DFT results

VZrSe4, sheet, +2.4% biaxial strain in its plane / revPBE / WF 5.61 eV